Computed values

compound & space group & system & method & result \\
\hline
tetragonal Ti3Ru & P4/mmm, tetragonal & tantalum incorporated on the titanium sublattice (14-fold site), 1 out of 24 & PET-MAD-S 1.6 (machine-learned potential) & substitution energy 0.0 eV \\
orthorhombic TaMnNiRh5 & Pmmm, orthorhombic & - & DFT-LDA & net moment 0.4 μB per atom \\
MgRuNiGa & F-43m & (110) surface, 10.5 Å film & HSE06 hybrid DFT & calculated band gap 0.0 eV \\
tetragonal ZrTi2TaGe2 & P4mm, tetragonal & - & PET-MAD-S 1.6 (machine-learned potential) & bulk modulus 131 GPa \\